Computed values

Within rigid-ion Morse (force field), ZnGe2O5 (space group Cmcm) is found to have an atomic volume of 11 Å3/atom.

Within DFT (PBE), Zr substituting for Ti in TiTaSi4 (space group F222) (1 in 6) is found to have a substitution energy E_sub of 0.1 eV.

Within PBE+D3(BJ), an isolated sheet of AlBiS3 (space group P3m1, #156) (2 layers) is found to have a cleavage energy Ecl of 0.4 J/m2.

Within DFT (LDA), the (10-10) surface of hcp Hf (space group P63/mmc) (21.9 Å film) is found to have a work function of 4.1 eV. Experimentally, Hf (P63/mmc) has a work function of 3.53 eV (Richardson plot, bulk metal, thermionic emission).

Within DFT (PBEsol), the (10-10) surface of wurtzite GaN (space group P63mc) (5.5 Å film) is found to have a computed band gap Eg of 1.9 eV. Experimentally, bulk GaN (wurtzite, P63mc) has a band gap of 3.4 eV (at Γ).

Within AM05, the (110) facet of Pb3SeTe2 (space group I4/mmm, #139) (9.5 Å film) is found to have an E_vac − E_CBM of 3.7 eV.

A slab cut parallel to the (100) plane of NiTh (about 14 Å thick, with La for the outermost Th) was studied in DFT (LDA), where its work function equals 2.6 eV.

Fe5Mn (space group C2/m, #12) was studied in SevenNet-0 (machine-learned potential), where its bulk modulus K equals 77 GPa.

The (0001) surface of α-Ti (space group P63/mmc) (18.6 Å film) was studied in MACE-MPA-0 (machine-learned potential), where its E_surf equals 1.9 J/m2. As measured, Ti (P63/mmc) has a mean surface energy of 1.7 J/m².

The (010) facet of ScY2NaS4 (space group C2/m, #12) (5.8 Å film) was studied in DFT (PBE), where its computed band gap Eg equals 0.0 eV.

Within DFT (r2SCAN), the (110) facet of antifluorite K2O (9.0 Å film) is found to have an ionization energy of 2.5 eV.

Within hybrid DFT (HSE06), the (010) surface of Nb2Cr2CN (space group P21/m) (9.1 Å film) (remark: doubtful: this k-mesh is coarse for a metal) is found to have a work function of 3.7 eV.

Within AM05, the (110) facet of quaternary Heusler AlCoFeV (space group F-43m, #216) (6.0 Å film) is found to have a work function of 4.5 eV.

The (001) facet of Bi2Se3 (space group Pnma, #62) (11.4 Å film) was studied in DFT (PBE), where its ionization energy equals 5.7 eV.

Within DFT (PBE), the (0001) facet of C40 NbSi2 (space group P6_222, #180) (10.9 Å film) is found to have a computed band gap Eg of 0.0 eV. In experiments on bulk NbSi2 (P6222), the band gap is 0 eV (a metal, no gap).

The (001) facet of rocksalt BiY (space group Fm-3m, #225) (19.0 Å film) was studied in DFT (PBE), where its E_surf equals 0.5 J/m2.